DFT results

- Dion–Jacobson layered perovskite Nb$_{2}$BiRbO$_{7}$: DFT-HSE06 calculated band gap 3.89 eV
- Y5Cu2In [I4/mcm]: DFT-r2SCAN states at the Fermi level per eV per atom of its element (Y 4d) 1.23, states at the Fermi level per eV per atom of its element (Cu 3d) 0.088, states at the Fermi level per eV per atom of its element (In 5s) 0.039, states at the Fermi level per eV per atom of its element (In 5p) 0.66
- C$_{20}$H$_{14}$Cl$_{2}$N$_{2}$ [P-1]: r2SCAN+rVV10 formation energy -0.01 eV per atom
- GdClF$_{2}$ [Cmcm]: DFT-r2SCAN site moments (Gd) 6.89 μB